| Formula | Space group | Theory | Result |
|---|---|---|---|
| V3IrPt2 | P4/mmm | DFT-r2SCAN | C11 477 GPa; C12 45.3 GPa; C13 165 GPa; C33 426 GPa; C44 158 GPa; C66 71.4 GPa |
| Sc5Au6Al | Immm | DFT-r2SCAN | ρ × λ (worst axis) 26.3 ×10⁻¹⁶ Ω m² |
| Y2Pt8Sb | Amm2 | DFT-r2SCAN | unscreened free-carrier plasma energy ħω_p 3.10 eV; minimum unscreened plasma energy over polarizations 2.43 eV; lowest plasmon energy 11.82 eV; Q_LSP (−ε′/ε″) at 633 nm 0.24; solar-weighted absorptance of an optically thick sample 38 %; visible light transmittance of a 10 nm film 23 % |
| ZrPt8Al2 | Immm | DFT-r2SCAN | unscreened free-carrier plasma energy ħω_p 3.98 eV; minimum unscreened plasma energy over polarizations 3.56 eV; lowest plasmon energy 20.33 eV; Q_LSP (−ε′/ε″) at 633 nm 0.01; solar-weighted absorptance of an optically thick sample 40 %; visible light transmittance of a 10 nm film 18 % |
| La3Ge3Cl2 | C2/m | r2SCAN+rVV10 | smallest germanium–germanium separation d_min 2.51 Å; La–Cl nearest-neighbor distance 2.89 Å |
| Rb2CdThSe4 | P2/m | r2SCAN+rVV10 | ΔE_hull 40 meV per atom; cohesive energy 4.03 eV per atom; calculated density 5.58 g/cm³; formation energy with SOC -1.512 eV per atom |
| SrPbHf2O6 | Imm2 | DFT-r2SCAN | hole effective mass along the a axis 1.7 m₀; hole mass along the b-axis 1.8 m₀; effective hole mass along the crystallographic c axis 5.5 m₀ |
| RbKNa2Li12Si4O16 | I4/m | DFT-r2SCAN | electron effective mass 0.55 m₀ |
| C10H18N2O6Zn2 | P21/c | DFT-HSE06 | calculated minimum vertical gap between the valence and conduction bands 6.40 eV; calculated fundamental gap including spin–orbit effects 6.40 eV |
| Na2PuZr2S6 | C2/m | DFT-r2SCAN | Pu-site μ_spin magnitude (incl. SOC) 4.59 μ_B; Zr-site μ_spin magnitude (incl. SOC) 0.20 μ_B |
| KOsSbO6 | Imma | DFT-r2SCAN | calculated E_CBM − E_VBM in the gapped spin channel 1.91 eV |
| Hg4NiF10 | C2/m | r2SCAN+U | electric field gradient V_zz at Ni 8.42 ×10²¹ V/m²; η_Q(Ni) 0.66; unsigned quadrupole coupling constant (QCC) of Ni 33.0 MHz; highest NQR transition frequency for Ni 17.7 MHz |
| β-GaO(OH) | - | DFT-r2SCAN | C44 130 GPa; C55 88.5 GPa; C66 83.0 GPa |
| Sc8PTe4S3 | R-3m | DFT-r2SCAN | density of electronic states at ε_F 0.36 per eV per atom |
| SrCaAuAs | F-43m | r2SCAN+rVV10 shifted to the HSE06 gap | optical absorption coefficient for vertical transitions at a wavelength of 589 nm 36 per μm; η_max of an ideal 0.5 μm thick solar cell (direct transitions only) 18.0 % |
| Cu2Ti3Nb(PO4)6 | R3 | DFT-HSE06 | calculated minimum vertical gap between the valence and conduction bands 1.17 eV |
| Rb2CuPu3O12 | P-1 | r2SCAN+U | Pu 5f orbital occupancy per atom 4.8; mean energy of the filled plutonium 5f states measured from the valence band edge -2.31 eV; O 2p orbital occupancy per atom 4.5; mean energy of the filled oxygen 2p states measured from the valence band edge -2.92 eV |
| K2NaTlBr4 | P2/m | r2SCAN+rVV10 | Na–Br nearest-neighbor distance 3.07 Å; K–Br nearest-neighbor distance 3.18 Å; Tl–Br nearest-neighbor distance 3.25 Å |
| CrMnPt2 | Pmmm | DFT-r2SCAN | mean Bader charge on chromium atoms 0.99 e; mean Bader charge on manganese atoms 0.90 e; mean Bader charge on platinum atoms -0.94 e |
| ScGeMoO6 | P42nm | r2SCAN+U | C11 313 GPa; C12 197 GPa; C13 163 GPa; C33 430 GPa; C44 111 GPa; C66 218 GPa |
| SrRhAgP | P4/nmm | DFT-r2SCAN | ρ × λ (worst axis) 52.4 ×10⁻¹⁶ Ω m² |
| LiPbCeBr6 | P-31c | r2SCAN+U | separation of the two highest valence bands in the VBM spin channel 0.00 eV; energy spacing ΔE between the α- and β-spin valence-band tops 0.86 eV |
| Rb3Ni2PaO6 | C2/m | r2SCAN+U | average atomic basin volume of rubidium from Bader analysis 20.5 Å^3; average atomic basin volume of nickel from Bader analysis 10.1 Å^3; average atomic basin volume of protactinium from Bader analysis 15.7 Å^3; average atomic basin volume of oxygen from Bader analysis 13.5 Å^3 |
| NbMo2 | Fmmm | DFT-r2SCAN | spectral width of the indefinite-permittivity range 0.00 eV; average imaginary part of the interband relative permittivity (800–2500 nm) 37 |